Simulation summary

r²SCAN+U predicts that MnTaO5 (manganese tantalum oxide) (No. 62) has a net magnetic moment of 0.00 μB/atom.
DFT (r2SCAN) gives GdNi12B6 (gadolinium nickel boride) (No. 166) a net magnetic moment of 0.00 μB/atom.
r²SCAN+rVV10 gives Rb2CoPd2S4 (rubidium cobalt palladium sulfide) (No. 69) a net magnetic moment of 0.00 μB/atom.
r²SCAN+U predicts that Ra2ScPuO6 (Fm-3m) has a net magnetic moment of 0.00 μB/atom.
DFT (r2SCAN) gives Y2Mn3Ge5 (Ibam) a net magnetic moment of 0.00 μB/atom.
DFT (r2SCAN) gives Na2AcPuO6 (sodium actinium plutonium oxide) (No. 14) a net magnetic moment of 0.00 μB/atom.
DFT (r2SCAN) gives LaRhPdP2 (lanthanum rhodium palladium phosphide) (No. 129) a net magnetic moment of 0.00 μB/atom.
r²SCAN+U predicts that NaYCoWO6 (No. 4) has a net magnetic moment of 0.00 μB/atom.
r²SCAN+rVV10 predicts that the Ba-Rh compound Ba2Rh (No. 12) has a net magnetic moment of 0.05 μB/atom.
r²SCAN+rVV10 predicts that Eu3P2S8 (No. 167) has a net magnetic moment of 1.62 μB/atom.
r²SCAN+rVV10 gives C16H30N2NiO10 (No. 2) a net magnetic moment of 0.03 μB/atom.
r²SCAN+U gives AgNiTc2O8 (silver nickel technetium oxide) (No. 12) a net magnetic moment of 0.08 μB/atom.
r²SCAN+U gives CrOF (No. 14) a net magnetic moment of 0.00 μB/atom.
r²SCAN+U predicts that BaSn2VF8 (barium tin vanadium fluoride) (No. 2) has a net magnetic moment of 0.25 μB/atom.
DFT (r2SCAN) gives the La-Hf-Au-Ga compound LaHfAu2Ga2 (No. 187) a net magnetic moment of 0.12 μB/atom.
r²SCAN+rVV10 gives Rb2Rh2USe6 (rubidium rhodium uranium selenide) (No. 12) a net magnetic moment of 0.00 μB/atom.